Calculated properties

formula  space group  case  theory  remark  result
Ba3RuN3 (0001) surface  No. 176  5.5 Å film  HSE  doubtful: it includes the strain energy of another functional's geometry  surface energy 0.46 J/m^2
ordered Hf0.5Ti0.5N (11-20) surface  No. 194  4.6 Å film  HSE12  -  workfunction 3.32 eV
Sc3InC  No. 166  boron substitutional on carbon, 1 in 7  r²SCAN  -  substitution energy E_sub 1.85 eV
HfZrTi2N4  R-3m  W substituting for Hf, 1 in 4  MS-B86bl  -  average DOS within approximately ±0.4 eV of the Fermi level 0.376 states/eV per atom